Simulation summary

When the arsenic dangling bond with two Ga and one In back-bond neighbors near the interface between Al2O3 and In0.5Ga0.5As(110) (1.0 Å into the In0.5Ga0.5As from interface 1, the upper (110) face of In0.5Ga0.5As against Al2O3, total charge 0, reaction: As• + H2O → As-OH + H) is calculated with RPBE (remark: one path at one site in one model; the released atom ends up bonded, not free; an end point may not be fully relaxed; the path dips below its start; not checked against measurements), the energy of the initial state with respect to the neutral dangling bond plus free H2O is 1.04 eV.